Simulation summary

When In4As3 (space group R-3m) (at 4 GPa) is calculated with r²SCAN, the volume per atom is 23 A^3/atom.
We ran rVV10 on C6H14Fe2N4O4S2 (space group P-1) (remark: doubtful) and found that its harmonic average of the effective mass of holes over crystal directions is 4.433 m₀.
When Pb3SnO (space group Pm-3m) is calculated with r²SCAN, the density is 9.763 g/cm^3, the mean NN distance is 2.733 Å, the a is 5.048 Å and the mean distance d_avg of the 12 nearest atoms from the Sn site is 3.570 Å.
When HfVNi4Si4 (space group Cmmm) is calculated with MACE-MPA-0 (machine-learned potential), the arithmetic mean of the Voigt and Reuss shear moduli is 73.03 GPa, the modulus of elasticity (Hill average) is 189.3 GPa, the Poisson's ratio (Voigt–Reuss–Hill average) is 0.296, the longitudinal wave velocity of the polycrystalline aggregate is 5.874 km/s, the v_t (polycrystal) is 3.161 km/s and the Debye temperature Θ_D from the average sound velocity is 445.7 K.
When SrLaAsSe (space group C2) is calculated with HSE, the ΔH_f is -2.0 eV/atom.
We ran MS-B86bl on Ti4Mn3Fe (space group I4/mmm) (+1.6% uniaxial strain along [001]) and found that its density of states within about 0.4 eV of the Fermi energy is 1.122 states/eV per atom.
When ScPd5Al4 (space group P4/mmm) is calculated with GGA-PBEsol, the volume per atom is 15 A^3/atom.
We ran MACE-MPA-0 (machine-learned potential) on V4C2SnGe (space group P-6m2) and found that its volume per atom is 13 A^3/atom.
We ran r²SCAN on PdAu2In2 (space group P-3m1) (on the lattice of CoAu2In2) and found that its density of states within about 0.2 eV of the Fermi energy is 0.347 states/eV per atom.
When Ba3Ta2CrO9 (space group P-3m1) is calculated with GGA-PBEsol, the volume per atom is 13 A^3/atom.
When Sc2Cu2Al2InSn (space group Cmmm) is calculated with GGA-PBEsol, the Debye temperature Θ_D from the average sound velocity is 396.8 K.
When MgHg2S3 (space group P-3m1) is calculated with GGA-PBEsol, the ΔH_f is -0.5 eV/atom.